Computed values

DFT-PBEsol predicts that LuTi7Co8 (space group I4/mmm) (close pair) has an electronic DOS in a window of about ±0.4 eV centered on the Fermi energy of 1.080 states/eV per atom, a near-E<sub>F</sub> spin polarization of 5.79 %, a net magnetic moment of the simulation cell (spin only) of 8.336 Bohr magnetons, a largest atomic spin magnetic moment of 0.668 Bohr magnetons and a defect–defect interaction energy (negative if attractive) of -0.206 eV.
DFT-PBEsol gives a cobalt atom occupying a copper lattice site (next to 2 Al, 6 Cu, 2 Nb and 2 Ta) in TaNbCu3Al3 (space group P4mm) (1 out of 12) an electronic DOS in a window of about ±0.4 eV centered on the Fermi energy of 0.586 states/eV per atom.
AM05 gives A15 Ti<sub>3</sub>Au an electronic DOS in a window of about ±0.4 eV centered on the Fermi energy of 1.138 states/eV per atom.
rMS-RPBEl predicts that a neutral vacancy on the vanadium sublattice (v<sub>V</sub>) (site 1 of 4) in V<sub>15</sub>Al (space group Pm-3m) (32 atoms/cell) has an electronic DOS in a window of about ±0.4 eV centered on the Fermi energy of 1.405 states/eV per atom.
GFN1-xTB (tight binding) gives Bi on the Si site (Bi<sub>Si</sub>) (site 2 of 5) in Si<sub>4</sub>C (space group Imm2) (1 out of 40) an electronic DOS in a window of about ±0.4 eV centered on the Fermi energy of 0.133 states/eV per atom.
r²SCAN+rVV10 gives Hf<sub>3</sub>Te<sub>2</sub> (space group I4/mmm) an electronic DOS in a window of about ±0.4 eV centered on the Fermi energy of 0.517 states/eV per atom.
HISS gives Sc2SnAs (space group R-3m) an electronic DOS in a window of about ±0.4 eV centered on the Fermi energy of 0.275 states/eV per atom.
DFT-r2SCAN gives a neutral vacancy on the Ta sublattice (V<sub>Ta</sub>) in TiTaAl<sub>4</sub> (space group I-4m2) (24 atoms/cell) an electronic DOS in a window of about ±0.4 eV centered on the Fermi energy of 0.402 states/eV per atom.
OFR2 predicts that Ba<sub>4</sub>SrIn<sub>6</sub> (space group P-6m2) has an electronic DOS in a window of about ±0.4 eV centered on the Fermi energy of 0.693 states/eV per atom.
DFT-HSE06 gives Ta<sub>2</sub>Sn (space group I4/mmm) an electronic DOS in a window of about ±0.4 eV centered on the Fermi energy of 0.334 states/eV per atom.
DFT-HSE06 predicts that Pt on the Ni site (Pt<sub>Ni</sub>) (site 2 of 6) in Ni<sub>6</sub>Au<sub>2</sub>Cu<sub>2</sub>In<sub>5</sub> (space group P3m1) (1 out of 18) has an electronic DOS in a window of about ±0.4 eV centered on the Fermi energy of 0.364 states/eV per atom.
BEEF-vdW gives Ru<sub>2</sub>NiAgAl<sub>6</sub> (space group C2) an electronic DOS in a window of about ±0.4 eV centered on the Fermi energy of 0.219 states/eV per atom.
DFT-r2SCAN gives neutral Au on the Nb site (Au<sub>Nb</sub>) (next to 14 Nb) in Nb<sub>5</sub>Au<sub>2</sub> (space group I4/mmm) (35 atoms/cell) an electronic DOS in a window of about ±0.4 eV centered on the Fermi energy of 0.803 states/eV per atom.
OFR2 gives BaPdSnSi2 (space group I4mm) an electronic DOS in a window of about ±0.4 eV centered on the Fermi energy of 0.351 states/eV per atom.
optB86b-vdW predicts that P substituting for Se (site 4 of 4) in 6R-TaSe2 (space group R3m) (25% P) has an electronic DOS in a window of about ±0.4 eV centered on the Fermi energy of 0.430 states/eV per atom.
SCAN+rVV10 predicts that Au on the Pd site (Au<sub>Pd</sub>) (site 3 of 4) in Ti<sub>2</sub>Pd<sub>9</sub>Ge (space group P4/mmm) (1 out of 36) has an electronic DOS in a window of about ±0.4 eV centered on the Fermi energy of 0.334 states/eV per atom.
DFT-r2SCAN gives a neutral vacancy on the Cr sublattice (V<sub>Cr</sub>) (14-fold site) in Cr<sub>8</sub>N (space group P4<sub>2</sub>/mnm) (36 atoms/cell) (remark: doubtful: the cells may be in different spin or electronic states, so their differences needn't come from the stated change) an electronic DOS in a window of about ±0.4 eV centered on the Fermi energy of 0.239 states/eV per atom.
DFT-r2SCAN gives Ca<sub>2</sub>Cu<sub>6</sub>P<sub>5</sub> (space group I4/mmm) an electronic DOS in a window of about ±0.4 eV centered on the Fermi energy of 0.179 states/eV per atom.
DFT-HSE06 predicts that CaZn2Al2 (space group I4/mmm) has an electronic DOS in a window of about ±0.4 eV centered on the Fermi energy of 0.300 states/eV per atom.
GFN1-xTB (tight binding) predicts that Nb4Se7S (space group P3m1) (remark: doubtful: it relaxed to a cell whose proportions differ from the given one's by over 8%) has an electronic DOS in a window of about ±0.4 eV centered on the Fermi energy of 1.052 states/eV per atom and an energy of mixing ΔE<sub>mix</sub> (reference states: NbSe<sub>2</sub> and NbS<sub>2</sub>, both in space group P-3m1) of -34.11 meV/atom.
DFT-r2SCAN gives Mo on the W site (Mo<sub>W</sub>) in Nb<sub>2</sub>WCo<sub>8</sub>Al (space group R3m) (1 out of 4) an electronic DOS in a window of about ±0.4 eV centered on the Fermi energy of 0.955 states/eV per atom, a near-E<sub>F</sub> spin polarization of -34.30 % and a largest atomic spin magnetic moment of 1.763 Bohr magnetons.
DFT (LDA) gives a neutral vacancy on the Zn sublattice (V<sub>Zn</sub>) (6-fold site) in Ba<sub>2</sub>Zn<sub>3</sub>In<sub>2</sub> (space group C2/m) (28 atoms/cell) an electronic DOS in a window of about ±0.4 eV centered on the Fermi energy of 0.688 states/eV per atom.
HISS+SOC gives Ga on the Si site (Ga<sub>Si</sub>) in La<sub>4</sub>Si<sub>2</sub>Sb (space group I-42d) (1 out of 8) an electronic DOS in a window of about ±0.4 eV centered on the Fermi energy of 0.562 states/eV per atom.
r²SCAN+SOC predicts that Pb on the Sn site (Pb<sub>Sn</sub>) (site 2 of 2) in CaPd<sub>12</sub>Sn<sub>3</sub> (space group P4/mmm) (1 out of 6) has an electronic DOS in a window of about ±0.4 eV centered on the Fermi energy of 0.489 states/eV per atom.